We ran HSE06 on r2SCAN geometries on an In atom (neighbours O at 2.07, 2.07, 2.13, 2.18 and 2.25 Å; nearest metal Ga at 2.92 Å; 4.97 Å from the defect) at an O vacancy (charge +1; the missing O was bonded to 1 In and 2 Zn; nearest metals Zn at 2.0 Å, In at 2.2 Å, Zn at 2.9 Å, Ga at 3.1 Å and Ga at 3.3 Å) in InGaZnO4 (amorphous, low density, 5.24 g/cm³) (remark: not checked against measurements; a learned potential made the glass; it may ionize in a larger cell; this method's Ga and In couplings were 30 to 70% too small in two measured radicals; the isotropic part lacks core polarization; this form is never the stable one in HSE06) and found that its isotropic ¹¹⁵In hyperfine coupling is 244 MHz, its principal ¹¹⁵In hyperfine value (smallest in size) is 241 MHz, its principal ¹¹⁵In hyperfine value (middle in size) is 241 MHz and its principal ¹¹⁵In hyperfine value (largest in size) is 249 MHz.
When half-Heusler NiMgSb is calculated with TASK (remark: not checked against measurements), the product ρλ of resistivity and mean free path (constant mean free path) is 10.6 ×10⁻¹⁶ Ω m².
We ran harmonic transition-state theory on r2SCAN+rVV10//rev-vdW-DF2 on *Ti(NH)Br → *Ti(NH) + *Br on the N/Ti-terminated TiN(100) facet (remark: the same calculation in rev-vdW-DF2 missed its lab check on barriers) and found that its log10 of the forward rate constant in s⁻¹ (200 °C) is -2.3, its log10 of the forward rate constant in s⁻¹ (300 °C) is 0.3, its log10 of the forward rate constant in s⁻¹ (400 °C) is 2.2 and its log10 of the backward rate constant in s⁻¹ (300 °C, per site at unit coverages) is 12.7.
When Si on Pb's site in tetragonal PbTiO3 [P4mm] is calculated with HSE06 hybrid DFT (remark: a lower state may be missing), the zero phonon line (hole capture at charge +1) is 2.54 eV, the relaxation energy (hole capture at charge +1) is 1.83 eV, the mean phonon energy (hole capture at charge +1) is 60 meV, the lower bound on the Huang Rhys factor (hole capture at charge +1) is 30.7 and the classical barrier to nonradiative capture (hole capture at charge +1) is 0.07 eV.
When a B–F defect pair (B_Si–F_i) in low quartz (silica) (charge -1, spin 1/2, about C1 symmetry, nucleus: F with 1 Si at 1.64 Å, part of the defect, 2.36 Å from the atom with the most spin) is calculated with HSE06 hybrid DFT (remark: in a test radical the isotropic part was over 25% off the all-electron value), the principal ¹⁹F hyperfine value (smallest in size) is -6.49 MHz, the principal ¹⁹F hyperfine value (middle in size) is -8.68 MHz, the principal ¹⁹F hyperfine value (largest in size) is 19.3 MHz and the core-polarization part of the isotropic ¹⁹F hyperfine coupling is -3.93 MHz.
When Au on W's site in amorphous W2C (mean over sites) is calculated with r2SCAN meta-GGA (remark: not checked against measurements; a learned potential made the glass; some hops end in hardly any well; only 2 sites gave a value; sites were chosen for an easy hop of the host's atom), the barrier to hop into a neighbouring W vacancy is 0.61 eV.
We ran r2SCAN meta-GGA on an O atom (bonded to 1 In and 3 Zn; 3.69 Å from the defect) at an O vacancy (charge +2; the missing O was bonded to 4 In; nearest metals In at 1.8 Å, In at 2.2 Å, In at 2.2 Å, In at 2.8 Å and In at 3.6 Å) in amorphous mixed oxide of indium, gallium and zinc in the atomic proportions 5:1:6 (remark: such values missed their lab check; a learned potential made the glass; includes a lasting rearrangement of the glass; the sign means little, as η is near 1) and found that its quadrupole coupling C_Q of ¹⁷O is 1.96 MHz and its field-gradient asymmetry η is 0.92.
When a vacancy–vacancy defect pair (V_In–V_P) in ZB indium phosphide (charge-state-specific ground-state geometry) is calculated with r2SCAN meta-GGA, the relaxation volume (charge 0) is -2.5 Å³, the slope of the formation energy with tensile biaxial strain in the (001) plane (charge 0) is 10 meV/%, the slope of the formation energy with tensile strain under uniaxial stress along [110] (charge 0, minimum over orientations) is -5 meV/% and the slope of the formation energy with tensile strain under uniaxial stress along [110] (charge 0, maximum over orientations) is 15 meV/%.